First-principles data

Q: What does PET-OMAD-S (machine-learned potential) give for NbMo2 (Fmmm)?
A: The wavenumber of the lowest-lying optical phonon at the Brillouin zone centre (negative if imaginary) is 141.9 1/cm.

Q: What does WC give for a freestanding sheet of GeSe?
A: The computed band gap is 1.14 eV.

Q: What does HSE06@PBE give for a freestanding sheet of NbOBrI (C2) (2-layer)?
A: The electron affinity χ is 4.20 eV.

Q: What does DFT-PBEsol give for a neutral O interstitial in Ba4As3 (I-43d) (28-atom cell, As-rich)?
A: The formation enthalpy is -2.53 eV.